When the reaction SiH3N(CH3)2* → SiH2N(CH3)2* + H* on Si-terminated C54-TiSi2(111) precovered with 1.7 C6H6 per nm² (1.82 nm² cell) is calculated with rev-vdW-DF2 (remark: this method missed its lab check on clean surfaces' barriers), the activation energy (E_a) relative to the adsorbed reactant state is 0.04 eV.
We ran optB88-vdW//rev-vdW-DF2 on the reaction Hf(N(CH3)2)3(NH3)(Cp)* → Hf(HN(CH3)2)(N(CH3)2)2(NH2)(Cp)* on Hf/N-terminated HfN(100) (remark: the same calculation in rev-vdW-DF2 missed its lab check; a much lower path may exist) and found that its activation energy (E_a) relative to the adsorbed reactant state is 1.83 eV.
We ran optB88-vdW//rev-vdW-DF2 on the reaction Ir(acac)3* → Ir(acac)2* + acac* on Ir(111) precovered with 1.9 acac per nm² (1.61 nm² cell, acac: acetylacetonate) (remark: the same calculation in rev-vdW-DF2 missed its lab check on clean surfaces' barriers; an adsorbed state may be short-lived; the barrier may be too high, as the path starts above the reactants' lowest state; DFT didn't follow the whole path) and found that its activation energy (E_a) relative to the adsorbed reactant state is 2.18 eV.
When cleavage of RhCl(CO)2* into Rh(CO)2* and Cl* on RhAl(110) with Al/Rh termination and 5.9 preadsorbed Cl per nm² (slab area 1.01 × 10⁻¹⁴ cm² per cell) is calculated with r²SCAN+rVV10//rev-vdW-DF2 (remark: the same calculation in rev-vdW-DF2 missed its lab check on clean surfaces' barriers; an adsorbed state may be short-lived; the saddle has no imaginary mode on a rigid slab), the activation energy (E_a) relative to the adsorbed reactant state is 0.02 eV.
When the surface reaction CHC(C)NH_ads → CHC(C)N_ads + H_ads on CoSi2(110), Co/Si termination is calculated with RPBE//rev-vdW-DF2, the activation energy (E_a) relative to the adsorbed reactant state is 1.11 eV.
We ran r²SCAN+rVV10//rev-vdW-DF2 on the H-transfer step from adsorbed CH3CH(CH3)OH to the Pt(111) surface, CH3CH(CH3)OH* → CH3CH(CH2)OH* + H* (remark: the same calculation in rev-vdW-DF2 missed its lab check) and found that its activation energy (E_a) relative to the adsorbed reactant state is 0.73 eV and its TS energy vs. gas-phase reactant is -0.22 eV.
When the reaction Si3H8* → SiH3SiH2* + SiH3* on Co/Si-terminated CoSi(100) precovered with 1.9 (EtCp) per nm² (slab area 1.56 × 10⁻¹⁴ cm² per cell) is calculated with rev-vdW-DF2 (remark: this method missed its lab check on clean surfaces' barriers; it may split as it lands), the activation energy (E_a) relative to the adsorbed reactant state is 0.42 eV.
When the reaction Mo(PF3)* → Mo* + PF3* on Si-terminated hexagonal MoSi2(10-11) is calculated with RPBE//rev-vdW-DF2 (remark: only an estimate, as no saddle converged), the activation energy (E_a) relative to the adsorbed reactant state is 1.03 eV.
We ran optB88-vdW//rev-vdW-DF2 on HCHO* → CH2* + O* on Rh(111) precovered with 9.9 CO/nm² (slab area 1.01 × 10⁻¹⁴ cm² per cell) (remark: the same calculation in rev-vdW-DF2 missed its lab check on clean surfaces' barriers) and found that its activation energy (E_a) relative to the adsorbed reactant state is 1.55 eV, its reverse barrier height, E_b,rev, from products at infinite separation on the surface is 1.17 eV, its TS energy vs. gas-phase reactant is 0.69 eV and its change in transition-state energy from the clean surface, with both energies relative to the gas is 0.72 eV.
When the reaction AlH2(iPr-amd)* → AlH2* + iPr-amd* on Co(0001) (iPr-amd: N,N'-diisopropylacetamidinate) is calculated with optB88-vdW//rev-vdW-DF2 (remark: the same calculation in rev-vdW-DF2 missed its lab check; only an estimate, as no saddle converged; a reactant or product has no intact minimum; further bonds break past the saddle), the activation energy (E_a) relative to the adsorbed reactant state is 1.51 eV and the TS energy vs. gas-phase reactant is -0.64 eV.
When the reaction Al(hfac)Cl2* → Al(hfac)Cl* + Cl* on Al/Cu-terminated θ-CuAl2(101) (hfac: hexafluoroacetylacetonate) is calculated with RPBE//rev-vdW-DF2 (remark: the surface itself rearranges; an earlier saddle may be higher; the reactant is unbound in this method, so this means little), the activation energy (E_a) relative to the adsorbed reactant state is 0.18 eV.
We ran rev-vdW-DF2 on the reaction Ni(acac)2* → Ni(CH3C(O)CHC(CH2)O)(acac)* + H* on Al-terminated NiAl(100) (acac: acetylacetonate) (remark: this method missed its lab check) and found that its activation energy (E_a) relative to the adsorbed reactant state is 0.84 eV and its TS energy vs. gas-phase reactant is -5.86 eV.